First-principles data

Task: estimate the LAK result for CaGa₂MgNi [P4/mmm] (P = 1.5 GPa).
Answer: theoretical band gap 0.00 eV

Task: estimate the r²SCAN+rVV10 result for CoCu₆Pt [P6̄m2] (at the lattice parameters of CoPtNi₆).
Answer: theoretical band gap 0.00 eV

Q: What does DFT (PBEsol) give for CoHfMnSn [F4̄3m] (at the lattice parameters of TiMnCoSn)?
A: The theoretical band gap is 0.00 eV.

Q: What does DFT-LDA give for Cs₃GaO₆Tl₂ [C2/m] ((010) plane strained biaxially by +0.75%)?
A: The theoretical band gap is 1.21 eV.

Task: estimate the DSH result for AgLaOSe [P4/nmm].
Answer: theoretical band gap 2.61 eV

Task: estimate the BEEF-vdW result for Ge₄SiSn₅ [Cm].
Answer: theoretical band gap 0.00 eV

Q: What does MGGAC give for Ag₅Lu₄Zr [P4/mmm] (strained +3.6% in shear between [001] and [110])?
A: The theoretical band gap is 0.00 eV.

Task: estimate the mBJ result for kyanite (Al2SiO5) [P-1].
Answer: theoretical band gap 7.66 eV
Measurements on it find a band gap of 9.4 eV (kyanite, 300 K, normal-incidence specular reflectance).

Task: estimate the r2SCAN meta-GGA result for CuKSe [P4/nmm].
Answer: theoretical band gap 0.73 eV

Q: What does DFT-LDA give for GeIr₂Mo₂Si₃ [P4mm]?
A: The theoretical band gap is 0.00 eV.

Task: estimate the HSE06 hybrid DFT result for CuNi₅ [P6̄m2] ((0001) plane strained biaxially by +0.75%).
Answer: theoretical band gap 0.00 eV

Q: What does mBJ give for Cu₂InLuTe₄ [P2/m]?
A: The theoretical band gap is 0.43 eV.

Task: estimate the HSE06 hybrid DFT result for OSn [Pca2₁].
Answer: theoretical band gap 2.36 eV
As measured, OSn (P4/nmm) has a band gap of 0.7 eV (indirect, approximate).

Task: estimate the DFT (PBEsol) result for LiS₂ [Pa3̄].
Answer: theoretical band gap 0.00 eV

Q: What does TM give for W [Im-3m] (-1% uniaxial strain along [110])?
A: The theoretical band gap is 0.00 eV.
As measured, unstrained W (Im-3m) has a band gap of 0 eV (a metal, no gap).

Q: What does HSE06 hybrid DFT give for CaO₃Sb [C2/m] (at the lattice parameters of SrSbO₃)?
A: The theoretical band gap is 2.21 eV.

Q: What does HSE06 hybrid DFT give for Ba₃Ni₄O₈Sr [Imm2] (-0.5% strain applied along the [001] axis)?
A: The theoretical band gap is 2.97 eV.

Q: What does DD-r²SCANH give for AuClS₂ [C222₁] (remark: doubtful: the k-points may have missed a band edge, or a crossing of bands)?
A: The theoretical band gap is 1.88 eV.

Q: What does DFT (PBEsol) give for Zr2IrGa3 [R-3m]?
A: The theoretical band gap is 0.00 eV.

Task: estimate the HSE06 hybrid DFT result for Co₂PdPt₄ [I4mm] (at the lattice parameters of Co₂PdNi₄).
Answer: theoretical band gap 0.00 eV

Q: What does mBJ give for BaAl4O7 [C2/c] (+1.2% uniaxial strain along [001])?
A: The theoretical band gap is 6.07 eV.

Q: What does HSE06 hybrid DFT give for Ta2V3W [R-3m] (+2% biaxial strain in the (11-20) plane)?
A: The theoretical band gap is 0.00 eV.

Q: What does DFT (PBEsol) give for Ga₆MnNi₅ [Immm] (remark: not the ground state)?
A: The theoretical band gap is 0.00 eV.

Q: What does DFT (PBEsol) give for Ga₂MgRh₄Zn [I4̄m2]?
A: The theoretical band gap is 0.00 eV.